DFT results

Calculations on a B substitutional on Si neighboring a Si-site vacancy in zincblende Si0.5Ge0.5 (an ordered alloy, charge -1, spin 1, about Cs symmetry, nucleus: Ge with 3 Si at 2.42 Å, with the most spin) with HSE06 hybrid DFT (remark: the isotropic part lacks core polarization) yield a ⁷³Ge Fermi contact hyperfine interaction of -110 MHz and a ⁷³Ge dipolar hyperfine constant T (A∥ = a_iso + 2T) of -7.37 MHz.

Calculations on a vacancy of Ge next to a vacancy of O in rutile GeO2 [P42/mnm] (charge -1, spin 1/2, about Cs symmetry, nucleus: Ge with 6 O at 1.74 to 1.96 Å, 1.91 Å from the atom with the most spin) with PBEsol on HSE06 geometries (remark: the isotropic part lacks core polarization) yield a ⁷³Ge Fermi contact hyperfine interaction of 11.5 MHz and a ⁷³Ge dipolar hyperfine constant T (A∥ = a_iso + 2T) of 0.22 MHz.

With DD-PBE0 on HSE06 geometries, we obtain for a lattice vacancy neighboring a lattice vacancy in alpha-Ge (at the measured lattice, charge -1, spin 1/2, about Cs symmetry, nucleus: Ge with 3 Ge at 2.48 to 2.50 Å, 3.42 Å from the atom with the most spin) (remark: this charge is never the stable one; may be spin-contaminated; the isotropic part lacks core polarization) a ⁷³Ge Fermi contact hyperfine interaction of -13.1 MHz and a ⁷³Ge dipolar hyperfine constant T (A∥ = a_iso + 2T) of -0.56 MHz.